Computed values

SiH2Cl2/hydroxylated β-Ga2O3(010) with terminal and bridging OH coverages of 5.8 and 5.8 nm⁻² respectively (coverage 0.73 per nm², intact) was studied in r2SCAN+rVV10 (remark: at best metastable, as a reacted form is lower in r2SCAN+rVV10; a bond of the surface opens), where its adsorbate net charge from Bader analysis equals 0.21 e and its vacuum-level change caused by the adsorbate equals 0.42 eV.
Within transition-state theory on optB88-vdW//r2SCAN+rVV10, the reaction O-H* + Hf(NMe2)4 → O-Hf(NMe2)3* + HNMe2 (Hf(NMe2)4 = tetrakis(dimethylamido)hafnium) at a full inhibitor layer of hexafluoroacetylacetone (enol) (bound by Hhfac + OH* → C5HO2F6* + H2O; 2.5 per nm²) on amorphous HfO2 with 6.7 OH/nm² (1.19 nm² cell, gas at 10 Pa) (remark: not checked against measurements; a surface atom is drawn up, over an unknown barrier; an unconfirmed saddle; one patch of a glass that a learned potential made; with estimated vibrations) is found to have an Arrhenius Ea of the reaction from the adsorbed state at 250 °C of 2.16 eV, a base-10 logarithm of the unimolecular rate constant from the adsorbed state in s⁻¹ at 250 °C of -10.9, a lg(k_rev/s⁻¹), T = 250 °C of 9.1 and a log10 of the reaction probability per impingement at T = 250 °C of -22.3.
Within r2SCAN, an O atom (neighbours Ga at 1.83 Å (which has 3 O), Zn at 1.92 Å (4 O), Zn at 1.97 Å (4 O); 3.63 Å from the defect) at an O vacancy holding one H (charge 0; as H on metal; the missing O was bonded to 1 Ga and 3 Zn; nearest metals Ga at 2.0 Å, Zn at 2.0 Å, Zn at 2.3 Å, Zn at 2.6 Å and Ga at 3.5 Å) in amorphous ternary oxide containing gallium and zinc in a mole ratio of 1 to 2 (remark: a learned potential made the glass; this form is never the stable one in HSE06) is found to have a s-projected atomic spin population (PAW sphere) of 0.008 electrons and a l = 1 projected spin population in the atom's PAW augmentation sphere of 0.065 electrons.
gaseous Mg(O2CH)2 (name: bis(formato)magnesium) was studied in PBE0-D3(BJ)//ωB97X-D3(BJ) (remark: not checked against measurements), where its vertical ionization energy equals 11.14 eV and its adiabatic ionization potential with rearrangement of the cation equals 10.36 eV.